Calculated properties

Within r²SCAN+U, K₂CoFe₂O₆ (C222, #21) is found to have a volume of 17.1 Å³/atom.
NiPtAl3 (P-3m1) was studied in r2SCAN, where its volume equals 14.8 Å³/atom.
TlLu(CO₃)₂ (P2₁/m, #11) was studied in PBE0, where its volume equals 15.2 Å³/atom.
Within PBE, Lu₂Ni₇ (R3̄m, #166) is found to have a density of 10.16 g/cm³, an energy above competing phases of -4 meV/atom, a cohesive energy of 5.03 eV/atom and a states at Fermi level of 0.96 per eV per atom.
Cs2NaMoF6 (Fm-3m) was studied in r²SCAN+U, where its bulk modulus equals 42 GPa, its shear modulus equals 22 GPa and its Young's modulus equals 56 GPa.
Within HSE06, Ba2Lu2O5 (Pmma) is found to have a net moment of 0.00 μB/atom.
Mn(TeO₃)₂ (P2₁/c, #14) was studied in PBE, where its largest atomic moment equals 2.39 μB, its magnetisation equals 0.00 T and its lead of parallel spins over the best other order equals -3 meV per magnetic atom.
Within r2SCAN, NiVO₄ (C2/c, #15) is found to have an energy of formation of -1.86 eV/atom.
CsCo2As2 (I4/mmm) (compare: mixture) was studied in RPBE, where its volume in RPBE equals 23.08 Å³ per atom and its formation energy in RPBE equals -0.314 eV per atom.
Within r2SCAN, PrMg2Zn4 (P4/nmm) (remark: 4f moments left out) is found to have a net moment of 0.00 μB/atom.
Li₃AgC₄ (C2/m, #12) was studied in r2SCAN, where its volume equals 14.1 Å³/atom.
Within r2SCAN, siderite (FeCO₃) is found to have a shear modulus of 39 GPa and a Young's modulus of 107 GPa. In experiments on it, the shear modulus is 51 GPa (siderite). In experiments on FeCO3 (siderite, R-3c), the Young's modulus is 125 GPa (film, 298 K, average, polycrystalline corrosion scale grown on carbon steel, Vickers micro-indentation).
Within PBE, Zr₂Au (I4/mmm, #139) is found to have a net moment of 0.00 μB/atom.
Within r2SCAN, Hf₃Ga₂ (Cmmm, #65) is found to have a shear modulus of 70 GPa and a Young's modulus of 177 GPa.
Within r²SCAN+rVV10, LuOCl (Pmmn, #59) is found to have a volume of 20.5 Å³/atom.
Zr₂NF₂ (P3̄m1, #164) was studied in r²SCAN+rVV10, where its net moment equals 0.00 μB/atom.
AgBaYS3 (Cmcm) was studied in PBE, where its energy of formation equals -1.66 eV/atom.
Within r2SCAN, RhCu₂ (P3̄m1, #164) is found to have a density of 10.26 g/cm³, an energy above competing phases of 35 meV/atom, a cohesive energy of 4.38 eV/atom and a states at Fermi level of 0.54 per eV per atom.
LaPI₆ (R3, #146) (non-spin-polarized) was studied in r²SCAN+rVV10, where its density equals 4.73 g/cm³ and its cohesive energy equals 2.89 eV/atom.
Ni₂H (P3̄m1, #164) (double counting: fixed, kelvin: 600) was studied in PBEsol+DMFT at 600 K with a fixed double counting, where its magnetic ions' share of the states at the poorer edge of the gap by DMFT, taken as 0 if there is no gap or a wide band sets it equals 0.0 %.
MnFe₂O₄ (Cm, #8) was studied in r²SCAN+U, where its density equals 4.95 g/cm³ and its energy above competing phases equals 43 meV/atom. In experiments on MnFe2O4 (spinel, Fd-3m), the density is 4.87 g/cm³ (X-ray density).
HgSe (I4₁/acd, #142) was studied in r²SCAN+rVV10, where its density equals 8.31 g/cm³, its energy above competing phases equals 61 meV/atom and its cohesive energy equals 1.91 eV/atom. In experiments on HgSe (F-43m), the cohesive energy is 344 kJ/mol (heats of formation). In experiments on HgSe (cubic, F-43m), the density is 8.21 g/cm³ (298 K).
Within PBE, MoPt (Pmma, #51) is found to have a density of 15.72 g/cm³, an energy above competing phases of -50 meV/atom, a cohesive energy of 6.25 eV/atom and a states at Fermi level of 0.85 per eV per atom. Experimentally, MoPt (phase not stated) has a density of 15.7 g/cm³ (approximate).
Within PBE, TlBa₂TaO₆ (Fm3̄m, #225) is found to have an energy of formation of -2.40 eV/atom.
Within r2SCAN, CsHgAlF6 (Imma) is found to have a density of 5.47 g/cm³, an energy above competing phases of -14 meV/atom and a cohesive energy of 4.10 eV/atom.
Within HSE06, Na3GdO3 (Pm-3m) is found to have a band gap by HSE06 of 2.66 eV.
Within r²SCAN+rVV10, Bi₂Ge₇Te₁₀ (R3m, #160) is found to have a bulk modulus of 36 GPa, a shear modulus of 26 GPa and a Young's modulus of 63 GPa.
Within r²SCAN+U, CuNi₂O₃ (C2/m, #12) is found to have a density of 6.74 g/cm³.
SrCaCo₂O₅ (Pmmm, #47) was studied in r²SCAN linear response, where its magnon bandwidth by linear response equals 198 meV, its Curie-Weiss temperature by linear response equals -1118 K and its magnon speed by linear response equals 81.4 km/s.
Within PBE, Mg₂ZnF₆ (I4₁/amd, #141) is found to have a theoretical band gap of 4.83 eV.
NaMn2F6 (P42nm) was studied in r²SCAN+U, where its energy of formation equals -2.90 eV/atom.
Within r²SCAN+rVV10 with independent particles and HSE06's gap, where absorption reaches 1 per μm, K₂AgAuCl₆ (C2/m, #12) (gap: HSE06, wavelength: 589, thickness: 500) (remark: by direct transitions alone, 0.10 eV above the indirect gap) is found to have a photon energy at which absorption reaches 1 per μm of 1.11 eV.